DFT results

C diffusion along the (20-21)[1-210] symmetric tilt grain boundary in hcp Ru
functional: DFT-PBEsol
remark: the same calculation in r2SCAN missed its lab check
segregation energy from the Ru lattice interior, most stable bulk site as reference (negative = stable segregation): -1.34 eV